First-principles data

A (1 1 0)-oriented surface of tetragonal Cu2GaBSe4 [I-4, No. 82] was studied in HSE06, as a correction to r²SCAN+rVV10, where its ionisation energy by HSE06 equals 5.65 eV and its electron affinity by HSE06 at the most stable face equals 3.30 eV. Within DFT (r2SCAN), monoclinic Ni4GeB [C2/c, No. 15] is found to have a formation energy of -0.24 eV/atom.